{"formula": "LuScPdB3C3Bi(0001)", "sg": "R3", "xc": "DFT (r2SCAN)", "surface energy per unit area [J m-2]": 1.41}
{"formula": "Hg2PoSe(1 0 -1)", "sg": "P2/m", "xc": "r²SCAN+rVV10", "surface energy per unit area [J m-2]": 0.26}
{"formula": "ordered ZnTe0.75S0.25(2 1 0)", "sg": "Pmc2_1", "xc": "DFT (r2SCAN)", "surface energy per unit area [J m-2]": 0.29}
{"formula": "Nb2SnB(10-10)", "sg": "P6_3/mmc", "xc": "DFT (PBEsol)", "surface energy per unit area [J m-2]": 2.03}
{"formula": "NbSiSe(0 0 1)", "sg": "P4/nmm", "xc": "DFT (r2SCAN)", "surface energy per unit area [J m-2]": 0.06}
{"formula": "Zr4CN3(10-10)", "sg": "P3m1", "xc": "DFT (r2SCAN)", "surface energy per unit area [J m-2]": 2.06}
{"formula": "Nd2O2(SO4)", "sg": "C2/c", "case": "(20-1) surface", "xc": "r²SCAN+rVV10", "surface energy per unit area [J m-2]": 0.96}
{"formula": "ThSi2-type barium digermanide(2 1 3)", "sg": "I4_1/amd", "xc": "DFT (r2SCAN)", "surface energy per unit area [J m-2]": 0.55}
{"formula": "GaCrO3(0001)", "sg": "R3c", "xc": "DFT (r2SCAN)", "remark": "may be polar", "surface energy per unit area [J m-2]": 1.63}
{"formula": "GdAlNb2O6(0 1 0)", "sg": "C2", "xc": "DFT (r2SCAN)", "remark": "may be polar", "surface energy per unit area [J m-2]": 1.86}
{"formula": "TiNbTe4", "sg": "P2/c", "case": "(100) surface", "xc": "r²SCAN+D4", "surface energy per unit area [J m-2]": 0.15}
{"formula": "Fe3Pt(0 1 5)", "sg": "Immm", "xc": "DFT (r2SCAN)", "surface energy per unit area [J m-2]": 2.31}
{"formula": "OsIr2ZnGa2Ge2(0 0 1)", "sg": "P-4n2", "xc": "DFT (r2SCAN)", "surface energy per unit area [J m-2]": 1.85}
{"formula": "K3VO4 (potassium orthovanadate)", "sg": "P2_13", "case": "(1 0 0) slab", "xc": "r²SCAN+U", "surface energy per unit area [J m-2]": 0.39}
{"formula": "Cu2SCl(2 1 3)", "sg": "I-42d", "xc": "DFT (r2SCAN)", "surface energy per unit area [J m-2]": 0.36}
{"formula": "NaCdSb", "sg": "Pnma", "case": "(101) surface", "xc": "DFT (r2SCAN)", "surface energy per unit area [J m-2]": 0.41}